| Crystal | measured | Theory | Crystallographic density Dx [g cm⁻³] | Decomposition energy ΔEd (compound minus competing phases) [meV atom⁻¹] | Cohesive energy per atom [eV/atom] |
|---|---|---|---|---|---|
| cobalt aluminate spinel | density = 4.37 g/cm³ (cubic) | r2SCAN+rVV10 | 4.46 | -5 | 6.18 |